{"compound": "amorphous InGaZnO4 generated with a cooling rate of 3 K/ps", "system": "O atom (bonded to 1 In and 3 Zn; 3.76 Å from the defect) at an O vacancy (charge 0; the missing O was bonded to 1 In, 1 Ga and 2 Zn; nearest metals In at 1.5 Å, Ga at 1.8 Å, Zn at 2.2 Å, Zn at 2.7 Å and Ga at 3.5 Å)", "method": "LAK on r2SCAN geometries", "remark": "such values missed their lab check; a learned potential made the glass; includes a lasting rearrangement of the glass; the sign means little, as η is near 1", "¹⁷O C_Q [MHz]": 1.91}